Simulation summary

* Sc2GaAl3N6 [Cm, monoclinic]: SevenNet-l3i5 (machine-learned potential) lowest ω_opt(Γ) (< 0 if imaginary) 121.4 1/cm